Calculated properties

Q: What does r2SCAN+rVV10 with HSE06 band edges give for a Ta(110) (Im3̄m)/Al₂O₃(100) (C2/m) Schottky contact (remark: this method failed a lab check: a barrier's change between two metals on one substrate)?
A: The electron barrier is 1.69 eV and the hole barrier is 4.95 eV.